Compound; Symmetry; Case; Functional; Remark; Substitution energy [eV]
Zr5C2N3; #166; point defect S(C), 1 in 8; DFT (PBE); -; 0.27
GeC7; P-43m; Sn substituting for Ge, 1 in 8; DFT (PBEsol); doubtful: it includes the strain energy of another functional's geometry; 4.86
HfNbCN; #156; point defect O(N), 1 in 9; DFT (PBEsol); -; -1.51
Cd4SSeTe2; R3m; Ag substituting for Cd (next to 3 Se and 1 Te), 1 in 16; DFT (r2SCAN); -; 1.68